crystal, space group, system, method, remark, result
hafnium tantalum tin selenide HfTa₂SnSe₈, P2/m, "2D slab, 1 layer", r2SCAN+D3(BJ), -, density of states within about 0.2 eV of the Fermi energy 0.212 states/eV per atom
Mg₆Si₂N, Fm-3m, -, PBEsol, -, density of states within about 0.2 eV of the Fermi energy 0.407 states/eV per atom; Hill shear modulus 40.82 GPa; VRH-averaged elastic modulus E 101.5 GPa; C11 104.0 GPa; C12 46.88 GPa; C44 51.85 GPa
HgCd2, I4/mmm, "(001) surface, 13.0 Å film", PBEsol, doubtful, density of states within about 0.2 eV of the Fermi energy 0.445 states/eV per atom
lanthanum ruthenium germanide LaRuGe₃, I4mm, -, SG4, -, density of states within about 0.2 eV of the Fermi energy 0.393 states/eV per atom
Sr2CaAu, Pnma, "(100) surface, 11.9 Å film", PBEsol, -, density of states within about 0.2 eV of the Fermi energy 0.889 states/eV per atom
intermetallic Zr₂MoCu, -, "thin film exposing the (110) face, about 7 Å thick, with Zn for the outermost Cu", LDA, -, density of states within about 0.2 eV of the Fermi energy 0.995 states/eV per atom
intermetallic TaCo₂Al₅, I4/mmm, "(100)-oriented surface, 7.8 Å film", HSE03, -, density of states within about 0.2 eV of the Fermi energy 0.523 states/eV per atom
FeSi2, P4/mmm, -, PBEsol, -, density of states within about 0.2 eV of the Fermi energy 0.393 states/eV per atom; average vF 2.381 10⁵ m/s
Ti8Ir2Ga, C2/m, "(110) surface, 12.3 Å film", EV93, -, density of states within about 0.2 eV of the Fermi energy 1.144 states/eV per atom
iridium platinum antimonide IrPt₃Sb₈, R-3, "(0001)-oriented surface, 11.2 Å film", LDA, doubtful, density of states within about 0.2 eV of the Fermi energy 0.486 states/eV per atom
La₂IrRhB₂N₂, P-4m2, -, optB88-vdW, -, density of states within about 0.2 eV of the Fermi energy 0.207 states/eV per atom
intermetallic Pd₂AuZn, Fm-3m, "(110)-oriented surface, 8.8 Å film", WC, -, density of states within about 0.2 eV of the Fermi energy 0.258 states/eV per atom
intermetallic Hf₄MoPd, P4/mmm, -, rMS-RPBEl, -, density of states within about 0.2 eV of the Fermi energy 1.269 states/eV per atom
intermetallic TiNb₄, C2/m, "(100)-oriented surface, 13.4 Å film", optB88-vdW, -, density of states within about 0.2 eV of the Fermi energy 1.439 states/eV per atom
intermetallic Pt₂CuAl, I4/mmm, "(100)-oriented surface, 8.0 Å film", r2SCAN, -, density of states within about 0.2 eV of the Fermi energy 0.421 states/eV per atom
Au₆GeBi₂, P-3m1, "(0001)-oriented surface, 17.4 Å film", vdW-DF-cx, -, density of states within about 0.2 eV of the Fermi energy 0.369 states/eV per atom